Calculations on the reaction AsH3(g) → AsH2* + H* (dissociative adsorption) at the two atoms of one dimer (bare Si and bare Si) on clean Si(001)-2×1, strained by −3.0% in its plane (2.22 nm² cell) with transition-state theory on RPBE//r2SCAN+rVV10 (remark: r2SCAN+rVV10 missed its lab check on barriers) yield a log10 r (r in s⁻¹ per free site), from the gas phase at 1 Torr and 400 °C of 0.7, a log10 r (r in s⁻¹ per free site), from the gas phase at 1 Torr and 600 °C of 1.1, a log10 r (r in s⁻¹ per free site), from the gas phase at 1 Torr and 800 °C of 1.4, a log10 r (r in s⁻¹ per free site), from the gas phase at 1 Torr and 1000 °C of 1.7, a log10 k_ads→TS (k in s⁻¹) at 400 °C of 8.8 and a log10 k_ads→TS (k in s⁻¹) at 600 °C of 9.7.
With transition-state theory on r2SCAN+rVV10, we obtain for the etch step (*O)3Si(NH2) + H2O(g) → (*O)3Si(OH) + NH3(g) (H2O replacing NH2) on OH-terminated SiO2(101) (α-cristobalite, single silanols, 4.9 OH nm⁻²) (1.63 nm² cell) (remark: this method missed its lab check on barriers) a log₁₀ of the barrier-crossing rate (s⁻¹ per free site) from the gas phase at 250 °C and 1 Torr of -4.1, a log₁₀ of the barrier-crossing rate (s⁻¹ per free site) from the gas phase at 600 °C and 1 Torr of -1.3, a log10 of the elementary-step rate constant in s⁻¹ from the adsorbed state at T = 25 °C of -9.8, a log10 of the elementary-step rate constant in s⁻¹ from the adsorbed state at T = 250 °C of 0.2 and a log10 of the elementary-step rate constant in s⁻¹ from the adsorbed state at T = 600 °C of 5.5.